Calculated properties

## Sr5Bi2Te2 (No. 63)
HSE06 hybrid DFT results
computed bandgap: 1.14 eV